Computed values

AsRuO$_3$ (R3m, #160), (0001) in-plane biaxial strain of +0.8%
functional: PBE
density of states within about 0.2 eV of the Fermi level: 0.613 states/eV per atom

In6As5Sb (P3m1)
functional: GFN1-xTB (tight binding)
volume: 29.2 Å³ per atom

TiCr$_2$Si$_6$ (C222, #21)
functional: PBE
lattice constant a: 4.578 Å
lattice constant b: 7.846 Å
lattice constant c: 6.343 Å
density: 4.670 g/cm³
mean distance to the nearest neighbour: 2.472 Å

Fe2P-type Mn$_2$P, in the Ru$_2$P lattice
functional: PBEsol
mean distance to the nearest neighbour: 2.349 Å
mean distance from the Mn site to its first shell of neighbours: 2.611 Å

Sr$_2$PbHfO$_6$ (Pmm2, #25)
functional: PBE
density: 7.237 g/cm³
mean distance to the nearest neighbour: 2.187 Å
lattice constant a: 4.190 Å
lattice constant b: 8.406 Å
lattice constant c: 4.280 Å
mean distance from the Pb site to its 6 nearest neighbours: 2.143 Å

thortveitite (Sc$_2$Si$_2$O$_7$) (C2/m, #12)
functional: PET-OMAD-S (machine-learned potential)
lowest optical phonon at the zone centre (negative if imaginary): 133.9 cm⁻¹

GeAs$_2$S$_2$Te$_2$ (Imm2, #44)
functional: PET-OMat-S (machine-learned potential)
remark: without LO-TO splitting
highest zone-center phonon frequency: 330 cm⁻¹

WMoSe4, sheet, +1.2% uniaxial strain in its plane, at right angles to a shortest lattice vector
functional: PBE
electron affinity: 3.59 eV

Ni$_4$GeSi$_3$ (Pm, #6), -0.75% axial strain in the [001] direction
functional: LDA
volume: 11.8 Å³ per atom

CoTe (P63/mmc)
functional: PBE
density: 8.879 g/cm³
mean distance to the nearest neighbour: 2.613 Å
lattice constant a: 3.904 Å
lattice constant c: 5.287 Å
mean distance from the Co site to its 8 nearest neighbours: 2.620 Å
experimental value: density 8.77 g/cm³ (B8), a = 3.89 Å (hP4)

Na$_2$BaNBr (P4/mmm, #123), in the Na$_2$BaNI lattice
functional: PBEsol
density of states within about 0.2 eV of the Fermi level: 0.354 states/eV per atom
shear modulus (Hill average): 17.85 GPa
Young's modulus (Hill average): 42.76 GPa
elastic constant C11: 40.10 GPa
elastic constant C12: 11.17 GPa
elastic constant C13: 10.82 GPa

CaI$_2$, sheet
functional: MACE-MPA-0 (machine-learned potential)
remark: without LO-TO splitting
highest zone-center phonon frequency: 210 cm⁻¹